- amorphous InGaZnO_x (In/Ga/Zn molar ratio 2/1/1), O atom (bonded to 2 In, 1 Ga and 1 Zn; 3.17 Å from the defect) at an O vacancy holding one H (charge -1; as H on metal; the missing O was bonded to 1 In, 1 Ga and 2 Zn; nearest metals In at 1.8 Å, Zn at 2.0 Å, Zn at 2.3 Å, Ga at 2.7 Å and Ga at 3.5 Å): r2SCAN (remark: such values missed their lab check; a learned potential made the glass; it may ionize in a larger cell; metals trap two of the electrons, and in HSE06 such forms are almost never as stable as charge +1) ¹⁷O quadrupole coupling constant (C_Q) -1.48 MHz, EFG asymmetry parameter η 0.56
- InGaZnO₄ (amorphous, quench rate = 270 K/ps), O atom (bonded to 1 In, 1 Ga and 2 Zn; 3.71 Å from the defect) at an O vacancy holding one H (charge -1; as H on metal; the missing O was bonded to 2 In and 1 Ga; nearest metals In at 1.8 Å, Ga at 2.1 Å, In at 2.4 Å, In at 3.5 Å and Ga at 3.5 Å): HSE06 on r2SCAN geometries (remark: such values missed their lab check; a learned potential made the glass; it may ionize in a larger cell; metals trap two of the electrons, and in HSE06 such forms are almost never as stable as charge +1; the sign means little, as η is near 1) ¹⁷O quadrupole coupling constant (C_Q) -2.48 MHz
- amorphous InZnO_x (In/Zn = 1/1), O atom (bonded to 2 In and 2 Zn; 2.80 Å from the defect) at interstitial H (charge -1; as H on metal; nearest metals Zn at 1.7 Å, In at 1.8 Å, Zn at 2.5 Å, In at 2.8 Å and Zn at 3.3 Å): r2SCAN (remark: such values missed their lab check; a learned potential made the glass; usually not the lowest form at this charge; the sign means little, as η is near 1) ¹⁷O quadrupole coupling constant (C_Q) -3.28 MHz, EFG asymmetry parameter η 0.99
- amorphous GaZnO_x (Ga/Zn = 5/1), O atom (bonded to 3 Ga; to 4 Ga without the defect; 2.26 Å from the defect) at an O vacancy holding two H (charge 0; as two H on metals; the missing O was bonded to 2 Ga and 2 Zn; nearest metals Zn at 1.8 Å, Ga at 2.0 Å, Ga at 2.1 Å, Zn at 2.3 Å and Ga at 3.3 Å): LAK on r2SCAN geometries (remark: such values missed their lab check; a learned potential made the glass) ¹⁷O quadrupole coupling constant (C_Q) 4.96 MHz